a-HfO2 with an OH site density of 6.7 sites/nm², reaction C2H5O* + H* → EtOH at a full inhibitor layer of ethanol (bound by EtOH + OH* → C2H5O* + H2O; 5.9 per nm²), 1.19 nm² cell / r²SCAN+rVV10 (remark: one patch of a glass that a learned potential made) / dTS(H–O) of the bond formed in the reaction 1.20 Å / O–H separation at the saddle point for the bond that breaks 1.22 Å / O–Hf separation at the saddle point for the bond that breaks 2.21 Å / lower bound on the saddle-point imaginary frequency 948 1/cm / zero-point energy correction to the activation energy -0.12 eV
methylated amorphous SiO2 (a model of SiOCH), with 2.8 Si-CH3 and 1.4 OH per nm², reaction CH3O3S* + H2 → MeSO3H + H* at a full inhibitor layer of methanesulfonic acid (bound by MeSO3H + OH* → CH3SO3* + H2O; 0.7 per nm²), 1.45 nm² cell / r²SCAN+rVV10 (remark: one patch of a glass that a learned potential made; the slab may have a lower form) / dTS(H–O) of the bond formed in the reaction 1.03 Å / dTS(H–Si) of the bond formed in the reaction 1.53 Å / interatomic H–H distance at the TS for a bond that breaks 1.28 Å / O–Si separation at the saddle point for the bond that breaks 2.01 Å / lower bound on the saddle-point imaginary frequency 67 1/cm / zero-point correction to the TS energy referenced to the separated reactants 0.21 eV
a-Al2O3 with an OH site density of 7.2 sites/nm², reaction C3H9OSi* + H* → C3H10OSi at a full inhibitor layer of (dimethylamino)trimethylsilane (bound by SiMe3(NMe2) + H* → SiC3H9* + C2H7N; 2.7 per nm²), 1.11 nm² cell / r²SCAN+rVV10 (remark: one patch of a glass that a learned potential made; the slab has a lower form) / dTS(H–O) of the bond formed in the reaction 1.22 Å / O–H separation at the saddle point for the bond that breaks 1.29 Å / O–Al separation at the saddle point for the bond that breaks 1.88 Å / lower bound on the saddle-point imaginary frequency 906 1/cm / zero-point energy correction to the activation energy -0.10 eV
a-TiO2 with an OH site density of 4.1 sites/nm², reaction C4H12NOSi* + H2 → C4H13NOSi + H* at a full inhibitor layer of bis(dimethylamino)dimethylsilane (bound by SiMe2(NMe2)2 + H* → SiC4H12N* + C2H7N; 2.0 per nm²), 1.46 nm² cell / r²SCAN+rVV10 (remark: one patch of a glass that a learned potential made) / dTS(H–O) of the bond formed in the reaction 1.12 Å / dTS(H–Ti) of the bond formed in the reaction 1.83 Å / interatomic H–H distance at the TS for a bond that breaks 1.09 Å / N–Ti separation at the saddle point for the bond that breaks 2.56 Å / O–Ti separation at the saddle point for the bond that breaks 2.18 Å / lower bound on the saddle-point imaginary frequency 602 1/cm
TiN(111) with θ(O) = 1 at the next N sites and θ(H) = 1/3 on top of the O, reaction OH* + Hacac → acac* + H2O (Hacac = acetylacetone (enol)), 0.93 nm² cell / r²SCAN+rVV10 / dTS(H–O) of the bond formed in the reaction 0.98 Å / dTS(Ti–O) of the bond formed in the reaction 2.05 Å / O–H separation at the saddle point for the bond that breaks 1.75 Å / Ti-O interatomic distance at the TS geometry (min. of 3 bonds broken in the reaction) 2.23 Å / longest titanium–oxygen distance in the transition state among the 3 such bonds broken in the reaction 3.73 Å / lower bound on the saddle-point imaginary frequency 258 1/cm